Calculated properties

Calculations on the reaction O-H* + Ta(NMe2)5 → O-Ta(NMe2)4* + HNMe2 (Ta(NMe2)5 = pentakis(dimethylamido)tantalum) at a full inhibitor layer of acetic acid (bound by AcOH + OH* → C2H3O2* + H2O; 0.7 per nm²) on methylated amorphous SiO2 with 2.8 Si-CH3/nm² and 1.4 OH/nm² (model of SiOCH) (A = 1.45 nm², P = 10 Pa) with transition-state theory on rev-vdW-DF2//r2SCAN+rVV10 (remark: not checked against measurements; one patch of a glass that a learned potential made; the slab may have a lower form; with estimated vibrations) yield a log10(net TOF / s⁻¹) at 150 °C, without competing reactions of -5.9, a log10(net TOF / s⁻¹) at 250 °C, without competing reactions of -5.1 and a log10(net TOF / s⁻¹) at 350 °C, without competing reactions of -4.6.